DFT (PBE) predicts that layered LiTiO2 in R-3m (-0.8% uniaxial strain along [1-100]) has a cell volume per atom of 9.2 Å³ per atom.
PET-OMat-S (machine-learned potential) gives iron cobalt boride (Fe3CoB2) in Fmm2 (+0.8% biaxial strain in the (010) plane) a strain energy of 1.506 meV/atom and a mean in-plane normal stress in the tension-positive convention of 3.361 GPa.
DFT (PBE) gives AlBNP in P3m1 an arithmetic mean of the Voigt and Reuss shear moduli of 118.1 GPa, an isotropic Young's modulus in the Voigt–Reuss–Hill (VRH) scheme of 285.1 GPa, a C11 of 362.1 GPa, a C12 of 74.70 GPa and a C13 of 50.98 GPa.
PBEsol0 predicts that InGaS2 in Pmn21 has a computed minimum direct band gap of 3.164 eV.
PBE+D3(BJ) gives BiGaSe2Te in R3m a cell volume per atom of 26.6 Å³ per atom.
DFT (PBE) gives Mg3B5C in Amm2 (-2.4% biaxial strain in the (010) plane) a maximum distance from B to its first-shell neighbors of 1.745 Å and a perpendicular strain ε_⊥ along the (010) normal of 0.517 %.
PET-OMAD-S+D3(BJ) (machine-learned potential) predicts that lanthanum yttriate in P3m1 has a cell volume per atom of 14.5 Å³ per atom.
DFT (PBEsol) gives NiAg3 in P4/mmm (-1.5% uniaxial strain along [110], other dimensions held) a mean nearest-neighbour (NN) spacing of 2.657 Å, a shortest bond length from Ni to its first coordination sphere of 2.611 Å and a maximum distance from Ni to its first-shell neighbors of 2.795 Å.